Task: estimate the transition-state theory on RPBE result for a single aluminum atom on the (100) face of nickel (remark: the same calculation in r2SCAN+rVV10 missed its lab check on barriers).
Answer: hop frequency per pathway in the easiest direction at 25 °C 270 s⁻¹, hop frequency per pathway in the easiest direction at 100 °C 33000 s⁻¹, hop frequency per pathway in the easiest direction at 250 °C 8.2e+06 s⁻¹ and hop frequency per pathway in the easiest direction at 400 °C 1.7e+08 s⁻¹

Q: What does r2SCAN-D4//rev-vdW-DF2 give for gaseous HfC10H27N3Si in the saturated vapor over solid Hf2(C6H15NSi)2(NMe2)4 (C6H15NSi has SMILES CC[Si]([N-2])(CC)CC) (molecular crystal, space group P21/c, 2 formula units per primitive cell, hypothetical packing copied from the Ti analogue) (remark: the same calculation in rev-vdW-DF2 missed its lab check on differences between like compounds; melting and decomposition are ignored; this method overstates metal-organics' vapor pressures, on average over tenfold)?
A: The y$_i$ at T$_{sat}$(1 Torr) is 2.2e-31.

Task: estimate the rev-vdW-DF2 on r2SCAN+rVV10 geometries result for graphene (free-standing) with a divacancy whose 4 rim atoms are N instead of C, plus one C atom (remark: barely checked against measurements).
Answer: binding energy E$_b$ at the lowest-energy site (with respect to the isolated atom, positive for binding) 5.64 eV and ΔE$_{trap}$ at the deepest site (relative to a pristine-sheet adatom, negative if trapped) -4.30 eV

Q: What does r2SCAN+rVV10 give for the etch step *YF3 + HF(g) → *YF3-F + H (on 1 O), where F is shared with Y (HF splitting its H-F bond) on Y$_2$O$_3$(111) (bixbyite), fluorinated with 9.3 F atoms per nm² (in-plane cell area of 1.94 nm²) (remark: the surface has many forms, and lower ones may exist; charges from the smooth valence density)?
A: The partial charge (Bader) on the reacting oxygen at the transition state is -1.45 e, the partial charge (Bader) on the reacting yttrium at the transition state is 2.30 e, the partial charge (Bader) on the reacting fluorine at the transition state is -0.81 e and the partial charge (Bader) on the reacting hydrogen at the transition state is 0.75 e.